HSE run on CoSeCl (space group C2/m) finished: birefringence Δn (λ = 193 nm, HSE06 bands) = 0.803, 193 nm refractive index calculated with the HSE06 hybrid functional = 1.65
r²SCAN+rVV10 run on Y3Ge2 (space group P4/mbm) finished: V/N = 24 Å^3/atom